First-principles data

DFT (r2SCAN) gives Rb2Li2SeTe [P4mm] an electron effective mass of 0.28 m_e.